Simulation summary

| Formula | Symmetry | Method | Result |
|---|---|---|---|
| monoclinic Mo2Sn2Se7S | #6 | r2SCAN+rVV10 | average bond length from S to its 2 closest atoms 2.430 Å; average bond length from Se to its 2 closest atoms 2.613 Å |
| monoclinic Si4SeS3 | #5 | r2SCAN+rVV10 | average bond length from S to its 2 closest atoms 2.161 Å; average bond length from Se to its 2 closest atoms 2.303 Å |
| monoclinic Sr2Ag2ZrS5 | #12 | DFT-HSE06 | average bond length from S to its 2 closest atoms 2.566 Å |
| Mo2Sn2SeS7 | Pm | r2SCAN+rVV10 | average bond length from S to its 2 closest atoms 2.475 Å; average bond length from Se to its 2 closest atoms 2.559 Å |
| orthorhombic In2Ga2SeS3 | #42 | DFT-r2SCAN | average bond length from S to its 2 closest atoms 2.300 Å |
| Hg2SeS | P21/m | r2SCAN+D3(BJ) | average bond length from S to its 2 closest atoms 2.387 Å; average bond length from Se to its 2 closest atoms 2.495 Å |
| monoclinic Fr4Mg2SeS3 | #8 | DFT-HSE06 | average bond length from S to its 2 closest atoms 2.478 Å; average bond length from Se to its 2 closest atoms 2.619 Å |
| monoclinic Si4SOSe6 | #8 | HSE06+D3 | average bond length from S to its 2 closest atoms 2.141 Å; average bond length from O to its 2 closest atoms 1.672 Å |
| SrAu2SnSe3S | P1 | DFT-PBEsol | average bond length from S to its 2 closest atoms 2.384 Å |
| Rb2Al2Se3S | Pm | DFT-HSE06 | average bond length from S to its 2 closest atoms 2.251 Å; average bond length from Se to its 2 closest atoms 2.387 Å |